Computed values

We ran r2SCAN+SOC on Pb substituting for Ta in TaW in P4/nmm (1 in 16) (remark: doubtful: it includes the strain energy of another functional's geometry) and found that its substitution energy E<sub>sub</sub> is 2.3 eV.

We ran DFT-PBEsol on In on the Ni site in BaNi<sub>2</sub>As<sub>2</sub>O<sub>8</sub> in R-3, rhombohedral (1 out of 8) and found that its substitution energy E<sub>sub</sub> is -0.7 eV.

We ran DFT-PBEsol on Cd on the Pd site in PdSe<sub>2</sub> in Pa-3, cubic (1 out of 8) and found that its substitution energy E<sub>sub</sub> is 0.3 eV.

We ran MACE-MPA-0 (machine-learned potential) on S on the N site in CaLa<sub>2</sub>SnN in P2/m, monoclinic (1 out of 6) and found that its substitution energy E<sub>sub</sub> is -0.5 eV.

We ran TM on Ni on the Al site in D03-ordered Fe<sub>3</sub>Al (1 out of 8) (remark: doubtful: it includes the strain energy of another functional's geometry) and found that its substitution energy E<sub>sub</sub> is 1.0 eV.

When S on the As site (site 3 of 3) in Al<sub>6</sub>P<sub>2</sub>As<sub>3</sub>Sb in P3m1, trigonal (1 out of 9) is calculated with DFT-r2SCAN, the substitution energy E<sub>sub</sub> is 0.5 eV.

When Au substituting for Cu in MgCuO2 in Cmme (1 in 8) is calculated with DFT-PBEsol, the substitution energy E<sub>sub</sub> is 2.2 eV.

We ran DFT-HSE06 on Ni on the Co site in NbIrCo<sub>2</sub> in P4/mmm, tetragonal (1 out of 16) and found that its substitution energy E<sub>sub</sub> is -0.5 eV.

We ran DFT-r2SCAN on Ru substituting for Pt in 1T-PtSe2 in P-3m1 (1 in 9) (remark: doubtful: it includes the strain energy of another functional's geometry) and found that its substitution energy E<sub>sub</sub> is 0.7 eV.

When Ga substituting for Be in CsBeCuS2 in Cmme (1 in 8) is calculated with DFT-r2SCAN, the substitution energy E<sub>sub</sub> is 2.2 eV.

We ran PET-OMat-S (machine-learned potential) on Pt on the Ti site in NiAs-type TiS (1 out of 18) and found that its substitution energy E<sub>sub</sub> is 3.5 eV.

We ran DFT-HSE06 on Co on the Rh site (5-fold site) in La<sub>2</sub>Rh<sub>3</sub>ZnSi<sub>4</sub> in P-4m2, tetragonal (1 out of 12) and found that its substitution energy E<sub>sub</sub> is 1.5 eV.

We ran DFT-HSE06 on P substituting for Sb (site 2 of 4) in Sb4Te3 in R-3m (1 in 32) (remark: doubtful: it includes the strain energy of another functional's geometry) and found that its substitution energy E<sub>sub</sub> is 0.9 eV.

When Ge substituting for Al (next to 4 Rh and 4 Ru) in RuRhCoAl3 in P4mm (1 in 12) is calculated with DFT-r2SCAN, the substitution energy E<sub>sub</sub> is 1.1 eV.

When S substituting for N (next to 2 Ge and 1 Hf) in HfGeN2O in Cm (1 in 14) is calculated with DFT-r2SCAN, the substitution energy E<sub>sub</sub> is 0.9 eV.

We ran r2SCAN+D3(BJ) on P on the S site (site 1 of 2) in In<sub>3</sub>Ga<sub>3</sub>S<sub>2</sub>Te<sub>4</sub> in Cm, monoclinic (1 out of 6) (remark: doubtful) and found that its substitution energy E<sub>sub</sub> is 1.9 eV.

When B substituting for C (site 5 of 5) in SiC in P3m1 (1 in 20) is calculated with DFT-HSE06 (remark: doubtful), the substitution energy E<sub>sub</sub> is 2.5 eV.

When Sb on the Se site in Sn<sub>3</sub>SeTe<sub>2</sub> in P-3m1, trigonal (1 out of 4) is calculated with DFT-PBEsol (remark: doubtful), the substitution energy E<sub>sub</sub> is 1.0 eV.

We ran DFT-r2SCAN on Ge substituting for O (site 5 of 5) in beta-V2O5 in P21/m (1 in 20) (remark: doubtful: it includes the strain energy of another functional's geometry) and found that its substitution energy E<sub>sub</sub> is 3.4 eV.

When Bi on the Sb site in Ag<sub>3</sub>SbSe<sub>3</sub> in R-3, rhombohedral (1 out of 4) is calculated with DFT-r2SCAN, the substitution energy E<sub>sub</sub> is -0.5 eV.

We ran rVV10 on Sb on the Bi site (site 1 of 2) in BiS<sub>2</sub> in C2/m, monoclinic (1 out of 12) and found that its substitution energy E<sub>sub</sub> is 0.3 eV.

When Si on the Ge site in TiRuGe in Pnma, orthorhombic (1 out of 8) is calculated with DFT-r2SCAN, the substitution energy E<sub>sub</sub> is -0.7 eV.

We ran PET-MAD-S 1.6 (machine-learned potential) on Pb on the Sc site in Sc<sub>2</sub>C in P-3m1, trigonal (1 out of 18) and found that its substitution energy E<sub>sub</sub> is 1.4 eV.

When Pt on the Au site in NiAu<sub>2</sub>In in P4/mmm, tetragonal (1 out of 16) is calculated with DFT-r2SCAN, the substitution energy E<sub>sub</sub> is -0.6 eV.